r²SCAN predicts that GaTiSbO6 (space group P42nm) has a largest longitudinal component of the piezoelectric stress tensor in any direction of 0.30 C/m², a longitudinal d_max of 1.0 pC/N, a largest piezoelectric shear constant d of 1.9 pC/N, an absolute value of the hydrostatic piezoelectric modulus d_h of 1.2 pC/N, a highest longitudinal piezoelectric coefficient g of 4.9 mV m/N and a highest electromechanical coupling constant K² (thickness mode) of 0.1 %. r²SCAN predicts that gamma-bismuth tungsten oxide has a largest longitudinal component of the piezoelectric stress tensor in any direction of 4.29 C/m², a longitudinal d_max of 47.0 pC/N, a largest piezoelectric shear constant d of 83.7 pC/N, an absolute value of the hydrostatic piezoelectric modulus d_h of 46.1 pC/N, a highest longitudinal piezoelectric coefficient g of 88.4 mV m/N and a highest electromechanical coupling constant K² (thickness mode) of 36.4 %. r²SCAN gives ordered Cd0.125Zn0.875Se (space group F-43m) a largest longitudinal component of the piezoelectric stress tensor in any direction of 0.03 C/m², a longitudinal d_max of 0.4 pC/N, a largest piezoelectric shear constant d of 0.7 pC/N, an absolute value of the hydrostatic piezoelectric modulus d_h of 0.0 pC/N, a highest longitudinal piezoelectric coefficient g of 4.6 mV m/N and a highest electromechanical coupling constant K² (thickness mode) of 0.0 %. r²SCAN gives KMgBO3 (space group P213) a largest longitudinal component of the piezoelectric stress tensor in any direction of 0.10 C/m², a longitudinal d_max of 1.7 pC/N, a largest piezoelectric shear constant d of 3.0 pC/N, an absolute value of the hydrostatic piezoelectric modulus d_h of 0.0 pC/N, a highest longitudinal piezoelectric coefficient g of 32.9 mV m/N and a highest electromechanical coupling constant K² (thickness mode) of 0.2 %. r²SCAN predicts that Zn3Ti2O7 (space group Cmc21) has a largest longitudinal component of the piezoelectric stress tensor in any direction of 6.19 C/m², a longitudinal d_max of 35.5 pC/N, a largest piezoelectric shear constant d of 65.5 pC/N, an absolute value of the hydrostatic piezoelectric modulus d_h of 20.7 pC/N, a highest longitudinal piezoelectric coefficient g of 42.1 mV m/N and a highest electromechanical coupling constant K² (thickness mode) of 20.0 %. r²SCAN and HSE06 gives SrCaCuO3 (space group Imm2) a largest longitudinal component of the piezoelectric stress tensor in any direction of 0.30 C/m², a longitudinal d_max of 1.8 pC/N, a largest piezoelectric shear constant d of 5.1 pC/N, an absolute value of the hydrostatic piezoelectric modulus d_h of 0.5 pC/N, a highest longitudinal piezoelectric coefficient g of 15.0 mV m/N and a highest electromechanical coupling constant K² (thickness mode) of 0.4 %. r²SCAN+rVV10 and r²SCAN gives MgCdSeS (space group P3m1) a largest longitudinal component of the piezoelectric stress tensor in any direction of 0.45 C/m², a longitudinal d_max of 9.6 pC/N, a largest piezoelectric shear constant d of 14.9 pC/N, an absolute value of the hydrostatic piezoelectric modulus d_h of 0.1 pC/N, a highest longitudinal piezoelectric coefficient g of 123 mV m/N and a highest electromechanical coupling constant K² (thickness mode) of 3.2 %. r²SCAN predicts that TaPtAl (space group F-43m) has a largest longitudinal component of the piezoelectric stress tensor in any direction of 0.40 C/m², a longitudinal d_max of 1.9 pC/N, a largest piezoelectric shear constant d of 3.3 pC/N, an absolute value of the hydrostatic piezoelectric modulus d_h of 0.0 pC/N, a highest longitudinal piezoelectric coefficient g of 8.2 mV m/N and a highest electromechanical coupling constant K² (thickness mode) of 0.2 %. r²SCAN predicts that InGa2F9 (space group P321) has a largest longitudinal component of the piezoelectric stress tensor in any direction of 0.31 C/m², a longitudinal d_max of 3.8 pC/N, a largest piezoelectric shear constant d of 7.7 pC/N, an absolute value of the hydrostatic piezoelectric modulus d_h of 0.0 pC/N, a highest longitudinal piezoelectric coefficient g of 72.6 mV m/N and a highest electromechanical coupling constant K² (thickness mode) of 3.8 %. r²SCAN predicts that Bi2O2(SO3) (space group P1) has a largest longitudinal component of the piezoelectric stress tensor in any direction of 3.85 C/m², a longitudinal d_max of 52.2 pC/N, a largest piezoelectric shear constant d of 70.5 pC/N, an absolute value of the hydrostatic piezoelectric modulus d_h of 44.3 pC/N, a highest longitudinal piezoelectric coefficient g of 130 mV m/N and a highest electromechanical coupling constant K² (thickness mode) of 43.0 %. r²SCAN and HSE06 gives Al3CrS6 (space group R3) a largest longitudinal component of the piezoelectric stress tensor in any direction of 0.12 C/m², a longitudinal d_max of 1.2 pC/N, a largest piezoelectric shear constant d of 2.8 pC/N, an absolute value of the hydrostatic piezoelectric modulus d_h of 0.3 pC/N, a highest longitudinal piezoelectric coefficient g of 10.5 mV m/N and a highest electromechanical coupling constant K² (thickness mode) of 0.1 %. r²SCAN predicts that AlTaO4 (space group Pnc2) has a largest longitudinal component of the piezoelectric stress tensor in any direction of 1.19 C/m², a longitudinal d_max of 6.9 pC/N, a largest piezoelectric shear constant d of 16.3 pC/N, an absolute value of the hydrostatic piezoelectric modulus d_h of 2.1 pC/N, a highest longitudinal piezoelectric coefficient g of 34.5 mV m/N and a highest electromechanical coupling constant K² (thickness mode) of 2.4 %. r²SCAN+rVV10 and r²SCAN predicts that ordered WTe0.5Se1.5 (space group P3m1) has a largest longitudinal component of the piezoelectric stress tensor in any direction of 0.15 C/m², a longitudinal d_max of 3.1 pC/N, a largest piezoelectric shear constant d of 2.3 pC/N, an absolute value of the hydrostatic piezoelectric modulus d_h of 3.0 pC/N, a highest longitudinal piezoelectric coefficient g of 50.1 mV m/N and a highest electromechanical coupling constant K² (thickness mode) of 0.7 %. r²SCAN predicts that half-Heusler TiRhSb (space group F-43m) has a largest longitudinal component of the piezoelectric stress tensor in any direction of 1.05 C/m², a longitudinal d_max of 8.0 pC/N, a largest piezoelectric shear constant d of 13.8 pC/N, an absolute value of the hydrostatic piezoelectric modulus d_h of 0.0 pC/N, a highest longitudinal piezoelectric coefficient g of 33.1 mV m/N and a highest electromechanical coupling constant K² (thickness mode) of 2.0 %. r²SCAN gives Ba3SrMo4O16 (space group P1) a largest longitudinal component of the piezoelectric stress tensor in any direction of 0.08 C/m², a longitudinal d_max of 1.7 pC/N, a largest piezoelectric shear constant d of 2.9 pC/N, an absolute value of the hydrostatic piezoelectric modulus d_h of 0.1 pC/N, a highest longitudinal piezoelectric coefficient g of 20.2 mV m/N and a highest electromechanical coupling constant K² (thickness mode) of 0.1 %. r²SCAN+rVV10 and r²SCAN predicts that iodine dioxide fluoride (space group P212121) has a largest longitudinal component of the piezoelectric stress tensor in any direction of 0.97 C/m², a longitudinal d_max of 18.1 pC/N, a largest piezoelectric shear constant d of 35.5 pC/N, an absolute value of the hydrostatic piezoelectric modulus d_h of 0.0 pC/N, a highest longitudinal piezoelectric coefficient g of 142 mV m/N and a highest electromechanical coupling constant K² (thickness mode) of 12.9 %. r²SCAN predicts that Ca2MgAsP (space group Cmc21) has a largest longitudinal component of the piezoelectric stress tensor in any direction of 0.26 C/m², a longitudinal d_max of 5.1 pC/N, a largest piezoelectric shear constant d of 10.3 pC/N, an absolute value of the hydrostatic piezoelectric modulus d_h of 1.1 pC/N, a highest longitudinal piezoelectric coefficient g of 39.1 mV m/N and a highest electromechanical coupling constant K² (thickness mode) of 0.6 %. r²SCAN+rVV10 and r²SCAN predicts that wurtzite AlSb (space group P63mc) has a largest longitudinal component of the piezoelectric stress tensor in any direction of 0.10 C/m², a longitudinal d_max of 1.0 pC/N, a largest piezoelectric shear constant d of 1.0 pC/N, an absolute value of the hydrostatic piezoelectric modulus d_h of 0.3 pC/N, a highest longitudinal piezoelectric coefficient g of 9.4 mV m/N and a highest electromechanical coupling constant K² (thickness mode) of 0.1 %. r²SCAN+U and PBEsol+U gives Zn4CoO5 (space group P3m1) a largest longitudinal component of the piezoelectric stress tensor in any direction of 1.20 C/m², a longitudinal d_max of 11.4 pC/N, a largest piezoelectric shear constant d of 16.3 pC/N, an absolute value of the hydrostatic piezoelectric modulus d_h of 0.1 pC/N, a highest longitudinal piezoelectric coefficient g of 103 mV m/N and a highest electromechanical coupling constant K² (thickness mode) of 6.8 %. r²SCAN+U and HSE06 predicts that ZnCr2TiO6 (space group R3) has a largest longitudinal component of the piezoelectric stress tensor in any direction of 1.36 C/m², a longitudinal d_max of 6.3 pC/N, a largest piezoelectric shear constant d of 11.5 pC/N, an absolute value of the hydrostatic piezoelectric modulus d_h of 2.9 pC/N, a highest longitudinal piezoelectric coefficient g of 44.3 mV m/N and a highest electromechanical coupling constant K² (thickness mode) of 3.9 %. r²SCAN gives Cu2MgIn2S5 (space group Cm) a largest longitudinal component of the piezoelectric stress tensor in any direction of 0.33 C/m², a longitudinal d_max of 4.8 pC/N, a largest piezoelectric shear constant d of 10.0 pC/N, an absolute value of the hydrostatic piezoelectric modulus d_h of 0.2 pC/N, a highest longitudinal piezoelectric coefficient g of 51.2 mV m/N and a highest electromechanical coupling constant K² (thickness mode) of 1.0 %. r²SCAN gives CaAsP (space group C2) a largest longitudinal component of the piezoelectric stress tensor in any direction of 0.20 C/m², a longitudinal d_max of 2.6 pC/N, a largest piezoelectric shear constant d of 5.7 pC/N, an absolute value of the hydrostatic piezoelectric modulus d_h of 0.3 pC/N, a highest longitudinal piezoelectric coefficient g of 17.6 mV m/N and a highest electromechanical coupling constant K² (thickness mode) of 0.2 %. r²SCAN predicts that CuGaSnS4 (space group I-4) has a largest longitudinal component of the piezoelectric stress tensor in any direction of 0.24 C/m², a longitudinal d_max of 3.7 pC/N, a largest piezoelectric shear constant d of 9.7 pC/N, an absolute value of the hydrostatic piezoelectric modulus d_h of 0.0 pC/N, a highest longitudinal piezoelectric coefficient g of 41.4 mV m/N and a highest electromechanical coupling constant K² (thickness mode) of 0.7 %. r²SCAN gives LiGaSiO4 (space group Pna21) a largest longitudinal component of the piezoelectric stress tensor in any direction of 0.69 C/m², a longitudinal d_max of 6.7 pC/N, a largest piezoelectric shear constant d of 9.1 pC/N, an absolute value of the hydrostatic piezoelectric modulus d_h of 1.9 pC/N, a highest longitudinal piezoelectric coefficient g of 122 mV m/N and a highest electromechanical coupling constant K² (thickness mode) of 7.2 %. r²SCAN predicts that Cd2SnGeP4 (space group I-4) has a largest longitudinal component of the piezoelectric stress tensor in any direction of 0.08 C/m², a longitudinal d_max of 0.9 pC/N, a largest piezoelectric shear constant d of 2.5 pC/N, an absolute value of the hydrostatic piezoelectric modulus d_h of 0.0 pC/N, a highest longitudinal piezoelectric coefficient g of 7.5 mV m/N and a highest electromechanical coupling constant K² (thickness mode) of 0.0 %. r²SCAN predicts that ordered Ga0.125Al0.875N (space group Cm) has a largest longitudinal component of the piezoelectric stress tensor in any direction of 1.37 C/m², a longitudinal d_max of 4.5 pC/N, a largest piezoelectric shear constant d of 5.5 pC/N, an absolute value of the hydrostatic piezoelectric modulus d_h of 0.7 pC/N, a highest longitudinal piezoelectric coefficient g of 50.1 mV m/N and a highest electromechanical coupling constant K² (thickness mode) of 5.5 %. r²SCAN+rVV10 and r²SCAN gives HgCd2Se3 (space group Cc) a largest longitudinal component of the piezoelectric stress tensor in any direction of 0.31 C/m², a longitudinal d_max of 7.4 pC/N, a largest piezoelectric shear constant d of 12.9 pC/N, an absolute value of the hydrostatic piezoelectric modulus d_h of 0.1 pC/N, a highest longitudinal piezoelectric coefficient g of 57.9 mV m/N and a highest electromechanical coupling constant K² (thickness mode) of 0.9 %. r²SCAN+U and HSE06 predicts that InCrVF6 (space group P312) has a largest longitudinal component of the piezoelectric stress tensor in any direction of 0.10 C/m², a longitudinal d_max of 3.1 pC/N, a largest piezoelectric shear constant d of 6.2 pC/N, an absolute value of the hydrostatic piezoelectric modulus d_h of 0.0 pC/N, a highest longitudinal piezoelectric coefficient g of 46.2 mV m/N and a highest electromechanical coupling constant K² (thickness mode) of 0.2 %. r²SCAN+U and HSE06 predicts that V3O5F (space group Pmn21) has a largest longitudinal component of the piezoelectric stress tensor in any direction of 1.23 C/m², a longitudinal d_max of 3.8 pC/N, a largest piezoelectric shear constant d of 9.5 pC/N, an absolute value of the hydrostatic piezoelectric modulus d_h of 2.4 pC/N, a highest longitudinal piezoelectric coefficient g of 18.0 mV m/N and a highest electromechanical coupling constant K² (thickness mode) of 2.4 %. r²SCAN gives CdAsP (space group I212121) a largest longitudinal component of the piezoelectric stress tensor in any direction of 0.16 C/m², a longitudinal d_max of 2.5 pC/N, a largest piezoelectric shear constant d of 13.7 pC/N, an absolute value of the hydrostatic piezoelectric modulus d_h of 0.0 pC/N, a highest longitudinal piezoelectric coefficient g of 17.8 mV m/N and a highest electromechanical coupling constant K² (thickness mode) of 0.2 %. r²SCAN+U and HSE06 gives SrLaFeRuO6 (space group Pc) a largest longitudinal component of the piezoelectric stress tensor in any direction of 0.41 C/m², a longitudinal d_max of 1.9 pC/N, a largest piezoelectric shear constant d of 2.8 pC/N, an absolute value of the hydrostatic piezoelectric modulus d_h of 1.3 pC/N, a highest longitudinal piezoelectric coefficient g of 7.6 mV m/N and a highest electromechanical coupling constant K² (thickness mode) of 0.2 %. r²SCAN+rVV10 and r²SCAN predicts that ordered In0.75Al0.25As (space group P-43m) has a largest longitudinal component of the piezoelectric stress tensor in any direction of 0.05 C/m², a longitudinal d_max of 0.6 pC/N, a largest piezoelectric shear constant d of 1.1 pC/N, an absolute value of the hydrostatic piezoelectric modulus d_h of 0.0 pC/N, a highest longitudinal piezoelectric coefficient g of 5.3 mV m/N and a highest electromechanical coupling constant K² (thickness mode) of 0.0 %.